Calculated properties

r²SCAN predicts that Sc2ZrNi4Si4 (Immm) has a volume-specific absorption cross-section σ_abs/V of a small sphere in H₂O (400–700 nm) of 15 μm²/μm³ and a volume-specific absorption cross-section σ_abs/V of a small sphere in H₂O (700–1350 nm) of 5.0 μm²/μm³.

r²SCAN predicts that Ca2MgCu3Sn4 (P-4m2) has a volume-specific absorption cross-section σ_abs/V of a small sphere in H₂O (400–700 nm) of 16 μm²/μm³ and a volume-specific absorption cross-section σ_abs/V of a small sphere in H₂O (700–1350 nm) of 6.8 μm²/μm³.

r²SCAN gives ScTaGa (P4/nmm) a volume-specific absorption cross-section σ_abs/V of a small sphere in H₂O (400–700 nm) of 17 μm²/μm³ and a volume-specific absorption cross-section σ_abs/V of a small sphere in H₂O (700–1350 nm) of 4.2 μm²/μm³.

r²SCAN predicts that Cu6Zn2Si (C2/m) has a volume-specific absorption cross-section σ_abs/V of a small sphere in H₂O (400–700 nm) of 21 μm²/μm³ and a volume-specific absorption cross-section σ_abs/V of a small sphere in H₂O (700–1350 nm) of 2.3 μm²/μm³.

r²SCAN predicts that Y2ZnIn (Fm-3m) has a volume-specific absorption cross-section σ_abs/V of a small sphere in H₂O (400–700 nm) of 14 μm²/μm³ and a volume-specific absorption cross-section σ_abs/V of a small sphere in H₂O (700–1350 nm) of 4.0 μm²/μm³.

r²SCAN gives LaNi2RuGa4 (R-3m) a volume-specific absorption cross-section σ_abs/V of a small sphere in H₂O (400–700 nm) of 17 μm²/μm³ and a volume-specific absorption cross-section σ_abs/V of a small sphere in H₂O (700–1350 nm) of 5.7 μm²/μm³.

r²SCAN predicts that Ti2Rh6H (Fm-3m) has a volume-specific absorption cross-section σ_abs/V of a small sphere in H₂O (400–700 nm) of 6.4 μm²/μm³ and a volume-specific absorption cross-section σ_abs/V of a small sphere in H₂O (700–1350 nm) of 2.9 μm²/μm³.

r²SCAN predicts that LaPd5Si2 (Immm) has a volume-specific absorption cross-section σ_abs/V of a small sphere in H₂O (400–700 nm) of 19 μm²/μm³ and a volume-specific absorption cross-section σ_abs/V of a small sphere in H₂O (700–1350 nm) of 5.1 μm²/μm³.

r²SCAN gives La3Ni7Si4 (C2/m) a volume-specific absorption cross-section σ_abs/V of a small sphere in H₂O (400–700 nm) of 19 μm²/μm³ and a volume-specific absorption cross-section σ_abs/V of a small sphere in H₂O (700–1350 nm) of 5.2 μm²/μm³.

r²SCAN gives La2Cu4AuGe3 (P-4m2) a volume-specific absorption cross-section σ_abs/V of a small sphere in H₂O (400–700 nm) of 19 μm²/μm³ and a volume-specific absorption cross-section σ_abs/V of a small sphere in H₂O (700–1350 nm) of 5.9 μm²/μm³.

r²SCAN predicts that La8InGa2 (C2/m) has a volume-specific absorption cross-section σ_abs/V of a small sphere in H₂O (400–700 nm) of 15 μm²/μm³ and a volume-specific absorption cross-section σ_abs/V of a small sphere in H₂O (700–1350 nm) of 4.0 μm²/μm³.

r²SCAN predicts that MgPdZnGa2 (P21/m) has a volume-specific absorption cross-section σ_abs/V of a small sphere in H₂O (400–700 nm) of 10 μm²/μm³ and a volume-specific absorption cross-section σ_abs/V of a small sphere in H₂O (700–1350 nm) of 3.7 μm²/μm³.

r²SCAN gives NbV5Mo2 (I4/mmm) a volume-specific absorption cross-section σ_abs/V of a small sphere in H₂O (400–700 nm) of 11 μm²/μm³ and a volume-specific absorption cross-section σ_abs/V of a small sphere in H₂O (700–1350 nm) of 4.4 μm²/μm³.

r²SCAN gives La3Ru8P8 (P4/mmm) a volume-specific absorption cross-section σ_abs/V of a small sphere in H₂O (400–700 nm) of 17 μm²/μm³ and a volume-specific absorption cross-section σ_abs/V of a small sphere in H₂O (700–1350 nm) of 6.8 μm²/μm³.

r²SCAN gives Ca4AuSnN2 (Amm2) a volume-specific absorption cross-section σ_abs/V of a small sphere in H₂O (400–700 nm) of 16 μm²/μm³ and a volume-specific absorption cross-section σ_abs/V of a small sphere in H₂O (700–1350 nm) of 11 μm²/μm³.

r²SCAN gives AuGaSn2 (R3m) a volume-specific absorption cross-section σ_abs/V of a small sphere in H₂O (400–700 nm) of 9.6 μm²/μm³ and a volume-specific absorption cross-section σ_abs/V of a small sphere in H₂O (700–1350 nm) of 2.3 μm²/μm³.

r²SCAN gives Mg2Pt9Zn (P4/mmm) a volume-specific absorption cross-section σ_abs/V of a small sphere in H₂O (400–700 nm) of 14 μm²/μm³ and a volume-specific absorption cross-section σ_abs/V of a small sphere in H₂O (700–1350 nm) of 3.8 μm²/μm³.

r²SCAN gives inverse Heusler Fe2NiAl a volume-specific absorption cross-section σ_abs/V of a small sphere in H₂O (400–700 nm) of 15 μm²/μm³ and a volume-specific absorption cross-section σ_abs/V of a small sphere in H₂O (700–1350 nm) of 6.0 μm²/μm³.

r²SCAN predicts that MgNi3Ge2 (P6_3/mmc) has a volume-specific absorption cross-section σ_abs/V of a small sphere in H₂O (400–700 nm) of 20 μm²/μm³ and a volume-specific absorption cross-section σ_abs/V of a small sphere in H₂O (700–1350 nm) of 6.1 μm²/μm³.

r²SCAN predicts that Ca2YPt (Amm2) has a volume-specific absorption cross-section σ_abs/V of a small sphere in H₂O (400–700 nm) of 42 μm²/μm³ and a volume-specific absorption cross-section σ_abs/V of a small sphere in H₂O (700–1350 nm) of 5.6 μm²/μm³.

r²SCAN gives LaIrInGa4 (P4/mmm) a volume-specific absorption cross-section σ_abs/V of a small sphere in H₂O (400–700 nm) of 15 μm²/μm³ and a volume-specific absorption cross-section σ_abs/V of a small sphere in H₂O (700–1350 nm) of 5.4 μm²/μm³.

r2SCAN+rVV10 predicts that Ba3La3ScTe8 (R-3m) has a volume-specific absorption cross-section σ_abs/V of a small sphere in H₂O (400–700 nm) of 5.4 μm²/μm³ and a volume-specific absorption cross-section σ_abs/V of a small sphere in H₂O (700–1350 nm) of 5.0 μm²/μm³.

r²SCAN gives Mg3RhGa (Cmcm) a volume-specific absorption cross-section σ_abs/V of a small sphere in H₂O (400–700 nm) of 16 μm²/μm³ and a volume-specific absorption cross-section σ_abs/V of a small sphere in H₂O (700–1350 nm) of 5.1 μm²/μm³.

r²SCAN predicts that BaPd2SbP (I4/mmm) has a volume-specific absorption cross-section σ_abs/V of a small sphere in H₂O (400–700 nm) of 21 μm²/μm³ and a volume-specific absorption cross-section σ_abs/V of a small sphere in H₂O (700–1350 nm) of 10 μm²/μm³.

r²SCAN gives ZnGa4Sn (C2/m) a volume-specific absorption cross-section σ_abs/V of a small sphere in H₂O (400–700 nm) of 5.0 μm²/μm³ and a volume-specific absorption cross-section σ_abs/V of a small sphere in H₂O (700–1350 nm) of 1.4 μm²/μm³.

r²SCAN predicts that SrCa2MgRh (P4/mmm) has a volume-specific absorption cross-section σ_abs/V of a small sphere in H₂O (400–700 nm) of 35 μm²/μm³ and a volume-specific absorption cross-section σ_abs/V of a small sphere in H₂O (700–1350 nm) of 8.8 μm²/μm³.

r²SCAN gives LaY5Au6 (Cmmm) a volume-specific absorption cross-section σ_abs/V of a small sphere in H₂O (400–700 nm) of 30 μm²/μm³ and a volume-specific absorption cross-section σ_abs/V of a small sphere in H₂O (700–1350 nm) of 7.0 μm²/μm³.

r²SCAN predicts that ScMg5Pd6 (P2/m) has a volume-specific absorption cross-section σ_abs/V of a small sphere in H₂O (400–700 nm) of 26 μm²/μm³ and a volume-specific absorption cross-section σ_abs/V of a small sphere in H₂O (700–1350 nm) of 4.4 μm²/μm³.

r²SCAN gives SrCu4BiP2 (P4/mmm) a volume-specific absorption cross-section σ_abs/V of a small sphere in H₂O (400–700 nm) of 17 μm²/μm³ and a volume-specific absorption cross-section σ_abs/V of a small sphere in H₂O (700–1350 nm) of 12 μm²/μm³.

r²SCAN gives Ca2Sn (P6_3/mmc) a volume-specific absorption cross-section σ_abs/V of a small sphere in H₂O (400–700 nm) of 15 μm²/μm³ and a volume-specific absorption cross-section σ_abs/V of a small sphere in H₂O (700–1350 nm) of 1.8 μm²/μm³.

r²SCAN predicts that Ni2Ga2Si (P-3m1) has a volume-specific absorption cross-section σ_abs/V of a small sphere in H₂O (400–700 nm) of 14 μm²/μm³ and a volume-specific absorption cross-section σ_abs/V of a small sphere in H₂O (700–1350 nm) of 6.8 μm²/μm³.

r²SCAN gives La2Pd4AuSn3 (P-4m2) a volume-specific absorption cross-section σ_abs/V of a small sphere in H₂O (400–700 nm) of 24 μm²/μm³ and a volume-specific absorption cross-section σ_abs/V of a small sphere in H₂O (700–1350 nm) of 7.3 μm²/μm³.